First-principles data

Q: What does PBEsol give for a neutral sulfur monovacancy in rhombohedral TeSO₆ in R3̄ (simulation box of 32 atoms)?
A: The total spin moment per cell is 6.004 μ_B and the maximum atom-resolved spin moment is 0.669 μ_B.

Task: estimate the r2SCAN result for bismuth on the tellurium site in NaCl-type BaTe (1 of 16 replaced).
Answer: total spin moment per cell 1 μ_B and maximum atom-resolved spin moment 0.450 μ_B

Task: estimate the PBEsol result for lead on the aluminum site in cubic ordered Ga₀.₂₅Al₀.₇₅N in P4̄3m (1 of 12 replaced).
Answer: total spin moment per cell 0.925 μ_B and maximum atom-resolved spin moment 0.132 μ_B

Task: estimate the revPBE result for a neutral barium monovacancy (10-fold site) in rhombohedral Ba₃TiMoO₈ in R3m (simulation box of 26 atoms).
Answer: total spin moment per cell 2 μ_B and maximum atom-resolved spin moment 0.359 μ_B

Q: What does PBEsol+D3(BJ) give for a neutral arsenic monovacancy in chalcopyrite ZnSiAs₂ (simulation box of 32 atoms)?
A: The total spin moment per cell is 0.916 μ_B and the maximum atom-resolved spin moment is 0.199 μ_B.

Q: What does PBE give for As substituting for Se in wurtzite CdSe in P63mc (1 in 18) (remark: doubtful)?
A: The total spin moment per cell is 0.304 μ_B and the maximum atom-resolved spin moment is 0.108 μ_B.

Q: What does PBE+D3(BJ) give for a neutral K vacancy (site 2 of 2) in K4NaCl5 in C2/m (30-atom cell)?
A: The total spin moment per cell is 0.990 μ_B and the maximum atom-resolved spin moment is 0.100 μ_B.

Task: estimate the PBE result for C substituting for N (next to 5 Sc and 1 Y) in Y2Sc2InN5 in I4/mmm (10% C) (remark: doubtful).
Answer: total spin moment per cell 0.395 μ_B and maximum atom-resolved spin moment 0.110 μ_B

Task: estimate the PBEsol result for cadmium on the indium site (site 2 of 3) in rhombohedral ScIn₃O₆ in R3 (1 of 12 replaced).
Answer: total spin moment per cell 0.999 μ_B and maximum atom-resolved spin moment 0.100 μ_B

Q: What does r2SCAN+rVV10 give for chromium on the nickel site in cubic NiZrF₆ in Fm3̄m (1 of 4 replaced) (remark: doubtful: the moment doesn't fit the electron count, so bands are partly filled on this k-mesh)?
A: The total spin moment per cell is 9.419 μ_B and the maximum atom-resolved spin moment is 2.976 μ_B.

Q: What does LDA give for B substituting for C (site 2 of 2) in GeC3O8 in C2 (1 in 6)?
A: The total spin moment per cell is 0.984 μ_B and the maximum atom-resolved spin moment is 0.148 μ_B.

Task: estimate the PBEsol result for a neutral aluminum monovacancy in tetragonal Ga₂AlN₃ in I4̄m2 (simulation box of 30 atoms).
Answer: total spin moment per cell 3 μ_B and maximum atom-resolved spin moment 0.412 μ_B

Q: What does PBE give for a neutral sodium monovacancy (next to 3 Cl and 3 I) in monoclinic Na₃Li₃Cl₄I₂ in P2/m (simulation box of 24 atoms) (remark: doubtful: the moment doesn't fit the electron count, so bands are partly filled on this k-mesh)?
A: The total spin moment per cell is 0.556 μ_B and the maximum atom-resolved spin moment is 0.180 μ_B.

Task: estimate the PBE+D3(BJ) result for P substituting for O (next to 3 Sn) in ZrSnO4 in P-3m1 (1 in 16).
Answer: total spin moment per cell 1 μ_B and maximum atom-resolved spin moment 0.279 μ_B

Task: estimate the PBE+D3(BJ) result for phosphorus on the sulfur site in demicheleite-(Cl) (BiSCl) (P doping level: 12.5%) (remark: doubtful).
Answer: total spin moment per cell 0.122 μ_B and maximum atom-resolved spin moment 0.040 μ_B

Task: estimate the r2SCAN result for a neutral silicon monovacancy in hexagonal ordered Ge₁.₅Si₁.₅N₄ in P6̄ (simulation box of 28 atoms).
Answer: total spin moment per cell 4 μ_B

Q: What does mBJ give for Ga substituting for Mg in alpha-MgH2 in P42/mnm (1 in 16)?
A: The total spin moment per cell is 1 μ_B and the maximum atom-resolved spin moment is 0.343 μ_B.

Task: estimate the PBEsol result for Al substituting for Si (site 2 of 2) in GeSi5N8 in I-4 (10% Al).
Answer: total spin moment per cell 0.999 μ_B and maximum atom-resolved spin moment 0.062 μ_B

Q: What does r2SCAN give for copper on the mercury site in rhombohedral HgZnSeTe in R3m (1 of 7 replaced) (remark: doubtful)?
A: The total spin moment per cell is 0.249 μ_B and the maximum atom-resolved spin moment is 0.077 μ_B.

Task: estimate the PBEsol result for Sb substituting for Zn (site 1 of 4) in MgBeZn4Se6 in P3m1 (1 in 12).
Answer: total spin moment per cell 1 μ_B and maximum atom-resolved spin moment 0.238 μ_B

Q: What does PBEsol give for indium on the titanium site in rhombohedral BaTiO₃ in R3m (1 of 7 replaced) (remark: doubtful)?
A: The total spin moment per cell is 0.931 μ_B.

Task: estimate the PBE result for carbon on the nitrogen site (next to 3 Al and 3 Y) in rhombohedral Y₂ScAlN₄ in R3m (1 of 16 replaced).
Answer: total spin moment per cell 0.969 μ_B and maximum atom-resolved spin moment 0.259 μ_B

Q: What does PBE give for carbon on the phosphorus site (site 2 of 3) in a sheet of SiP (1 of 18 replaced) (remark: doubtful)?
A: The total spin moment per cell is 0.500 μ_B and the maximum atom-resolved spin moment is 0.119 μ_B.

Q: What does LDA give for chlorine on the sulfur site in trigonal ordered AlSe₀.₇₅S₀.₂₅ in P3m1 (1 of 4 replaced) (remark: doubtful)?
A: The total spin moment per cell is 0.001 μ_B and the maximum atom-resolved spin moment is 0.000 μ_B.

Task: estimate the WC result for fluorine on the oxygen site (site 5 of 5) in monoclinic SiO₂ in C2 (1 of 24 replaced).
Answer: total spin moment per cell 1 μ_B and maximum atom-resolved spin moment 0.286 μ_B

Task: estimate the vdW-DF result for chlorine on the oxygen site in rhombohedral MnO in R3̄m (1 of 14 replaced) (remark: doubtful).
Answer: total spin moment per cell 0.000 μ_B and maximum atom-resolved spin moment 4.287 μ_B

Task: estimate the PBEsol result for zinc on the boron site in β-CaB₂H₈ in P4₂/m (Zn doping level: 25%) (remark: doubtful).
Answer: total spin moment per cell 0.200 μ_B and maximum atom-resolved spin moment 0.043 μ_B

Task: estimate the PBE result for Sb substituting for Si in β-Y2Si2O7 in C2/m (1 in 6).
Answer: total spin moment per cell 0.999 μ_B and maximum atom-resolved spin moment 0.212 μ_B

Task: estimate the SCAN result for a neutral Sc vacancy in ScGaN2 in R-3m (28-atom cell) (remark: doubtful: the moment doesn't fit the electron count, so bands are partly filled on this k-mesh).
Answer: total spin moment per cell 2.479 μ_B and maximum atom-resolved spin moment 0.228 μ_B

Q: What does r2SCAN+rVV10 give for nitrogen on the oxygen site (2-fold site) in monoclinic ZnWO₄ (1 of 16 replaced)?
A: The total spin moment per cell is 1 μ_B and the maximum atom-resolved spin moment is 0.560 μ_B.

Q: What does r2SCAN+D4 give for silicon on the arsenic site in triclinic HZn₂AsO₅ in P1̄ (1 of 4 replaced) (remark: doubtful)?
A: The total spin moment per cell is 1 μ_B.

Task: estimate the PBE result for Cd substituting for Bi (site 2 of 2) in Bi2FeAlO6 in R3 (1 in 6).
Answer: total spin moment per cell 12 μ_B and maximum atom-resolved spin moment 3.963 μ_B